Simulation summary

compound, space group, system, method, result
TaNb2CN2, "P3m1, no. 156", "v_Ta⁰ center, 24-site supercell", r²SCAN, DOS near E_F (about ±0.4 eV) 0.310 states/eV per atom
InGaSbBi, R3m, "(11-20) surface, 6.8 Å film", PBEsol, surface energy per unit area 0.4 J/m²
InGa2AlSb4, Pmm2, -, PBEsol, calculated energy separation between the highest filled and lowest empty states 0.148 eV
ordered Hf0.5Zr0.5O2, "Pc, no. 7", "(010) slab, 5.0 Å slab", PBEsol, ⟨d_NN⟩ 1.999 Å; height difference between the highest and lowest nuclei in the film 4.187 Å; shortest interatomic distance 1.950 Å